First-principles data

[HSE06] InSbGeTe4 (space group R3m, no. 160), neutral vacancy on the Sb sublattice (V_{Sb}), 28-site supercell, all Δμ = 0 relative to the elemental phases (remark: doubtful: it includes the strain energy of another functional's geometry): formation enthalpy = 1.57 eV
[LDA] K2PbSSe (space group P-1, no. 2), neutral S on the Se site (S_{Se}), 30-site supercell, all Δμ = 0 relative to the elemental phases (remark: doubtful: it includes the strain energy of another functional's geometry): formation enthalpy = -0.09 eV